{"compound": "Zn2LaPtGa", "space_group": "I4mm", "method": "DFT-PBEsol", "remark": "without LO-TO splitting", "ω_max(Γ) [cm⁻¹]": 220}
{"compound": "LiAgCl2", "space_group": "I-42d", "method": "PBE0", "calculated energy band gap [eV]": 4.84}
{"compound": "WCo2Cu", "space_group": "I4/mmm", "system": "lattice parameters set to WRh2Cu values", "method": "DFT-r2SCAN", "electronic DOS in a window of about ±0.2 eV centered on the Fermi energy [states/eV per atom]": 0.846, "mean Fermi velocity ⟨vF⟩ [10⁵ m/s]": 2.478, "spin polarization near EF [%]": -28.16, "largest on-site spin moment [μB]": 1.582}
{"compound": "Y2HfNbSi2", "space_group": "P-4m2", "method": "DFT-r2SCAN", "density [g/cm^3]": 6.457, "average nearest-neighbor distance [Å]": 2.867, "a [Å]": 4.101, "lattice constant c [Å]": 7.729, "average distance from the Hf site to its 8 nearest neighbors [Å]": 2.849}
{"compound": "Rb2NaScCl6", "space_group": "Fm-3m", "system": "lattice parameters set to Rb2NaAlCl6 values", "method": "G0W0+BSE", "binding energy of the lowest zero-momentum exciton [eV]": 1.759, "lowest bright exciton energy [eV]": 6.499, "strong-absorption edge at α = 10 × 10⁴ cm⁻¹ [eV]": 6.324, "reflectivity at 589 nm [%]": 6.942, "refractive index at 589 nm": 1.716}
{"compound": "Ca2LaSc", "space_group": "P4mm", "method": "WC", "electronic DOS in a window of about ±0.2 eV centered on the Fermi energy [states/eV per atom]": 1.265}
{"compound": "Y3Ag2Ga", "space_group": "P4/mmm", "method": "rev-vdW-DF2", "electronic DOS in a window of about ±0.2 eV centered on the Fermi energy [states/eV per atom]": 0.702}
{"compound": "SrRu2SiGe", "space_group": "I4mm", "method": "vdW-DF2", "average volume per atom [Å3/atom]": 20.6}
{"compound": "WPtS2Se2", "space_group": "C2/m", "method": "r2SCAN+rVV10", "remark": "without LO-TO splitting", "ω_max(Γ) [cm⁻¹]": 322}
{"compound": "ScBiO4", "space_group": "C2/c", "method": "DFT-HSE06", "a [Å]": 7.058, "unit-cell edge length b [Å]": 10.91, "lattice constant c [Å]": 5.060, "density [g/cm^3]": 7.364, "average nearest-neighbor distance [Å]": 2.057, "interaxial angle β in the conventional cell [°]": 132.6}
{"compound": "LaYPd2", "space_group": "Fm-3m", "method": "DFT-r2SCAN", "density [g/cm^3]": 7.902, "average nearest-neighbor distance [Å]": 3.110, "a [Å]": 7.182, "average distance from the Pd site to its 8 nearest neighbors [Å]": 3.110}
{"compound": "Fe2IrAu", "space_group": "C2/m", "method": "PET-OMat-S (machine-learned potential)", "maximum zone-centre vibrational frequency of the computational cell [cm⁻¹]": 228.8}